First-principles data

| Formula | Space group | System | Functional | Remark | Electron effective mass [m0] |
|---|---|---|---|---|---|
| hexagonal ordered W0.75Mo0.25S2 | No. 187 | - | GFN1-xTB (tight binding) | - | 0.89 |
| hexagonal CaLa3As3S | No. 187 | - | DFT-PBEsol | - | 0.60 |
| 3C-GeC | - | - | DFT (LDA) | - | 0.32 |
| Ca2HfZrO6 | Fm-3m | at 3 GPa | DFT-PBEsol | - | 0.49 |
| tetragonal ordered Zr0.5Ti0.5O2 | No. 115 | at 2.5 GPa | DFT (LDA) | doubtful | 0.90 |
| orthorhombic Cs2S3 | No. 36 | - | DFT-PBEsol | - | 0.65 |
| orthorhombic NaLaHf2O6 | No. 38 | - | DFT-PBE | - | 1.00 |
| cubic CdAl2O4 | No. 227 | on the lattice of ZnAl2O4 | r2SCAN+D3(BJ) | - | 0.38 |